DFT results

Compound & Symmetry & Method & net spin moment [μB/atom] \\
\hline
rhombohedral germanium nitride & R$\bar{3}$m, rhombohedral & HSE06+D3 & 0.0 \\